Formula & Symmetry & Functional & Result \\
\hline
LaI2F & P63/mmc & r2SCAN+rVV10 & minimum lanthanum–fluorine bond distance d$_{min}$ 2.47 Å; minimum lanthanum–iodine bond distance d$_{min}$ 3.33 Å \\
rhombohedral As$_{2}$CaSn$_{2}$ & R-3m, no. 166 & r2SCAN+rVV10 & minimum tin–arsenic bond distance d$_{min}$ 2.77 Å; minimum calcium–arsenic bond distance d$_{min}$ 3.01 Å \\
monoclinic magnesium molybdate (MgMoO$_{4}$) & C2/c, no. 15 & r2SCAN+rVV10 & minimum molybdenum–oxygen bond distance d$_{min}$ 1.74 Å; minimum magnesium–oxygen bond distance d$_{min}$ 2.04 Å \\
epsilon-InSe & P-6m2 & r2SCAN+rVV10 & minimum indium–selenium bond distance d$_{min}$ 2.64 Å \\
SrAu2(SO4)4 & C2/c & r²SCAN & minimum sulfur–oxygen bond distance d$_{min}$ 1.43 Å; minimum gold–oxygen bond distance d$_{min}$ 2.00 Å; minimum strontium–oxygen bond distance d$_{min}$ 2.48 Å \\
hexagonal GaNiU & P-62m, no. 189 & r²SCAN & minimum nickel–gallium bond distance d$_{min}$ 2.53 Å; minimum uranium–nickel bond distance d$_{min}$ 2.82 Å \\
orthorhombic perovskite GaO$_{3}$Y & - & r²SCAN & minimum gallium–oxygen bond distance d$_{min}$ 1.98 Å; minimum yttrium–oxygen bond distance d$_{min}$ 2.24 Å \\
rhombohedral perovskite AlBiO$_{3}$ & - & r²SCAN & minimum aluminum–oxygen bond distance d$_{min}$ 1.87 Å; minimum bismuth–oxygen bond distance d$_{min}$ 2.29 Å \\
trigonal cobalt(II) selenide (CoSe) & P-3m1, no. 164 & r2SCAN+rVV10 & minimum cobalt–selenium bond distance d$_{min}$ 2.37 Å \\
SmSbTe & P4/nmm & r2SCAN+rVV10 & shortest Sb–Sb bond length 3.03 Å; minimum samarium–tellurium bond distance d$_{min}$ 3.18 Å \\
Chevrel-phase Mo$_{6}$Se$_{8}$Y & - & r²SCAN & minimum molybdenum–selenium bond distance d$_{min}$ 2.52 Å; minimum yttrium–selenium bond distance d$_{min}$ 2.80 Å \\
monoclinic Ca$_{2}$O$_{8}$V$_{3}$ & C2/m, no. 12 & r2SCAN+U & minimum vanadium–oxygen bond distance d$_{min}$ 1.83 Å; minimum calcium–oxygen bond distance d$_{min}$ 2.30 Å \\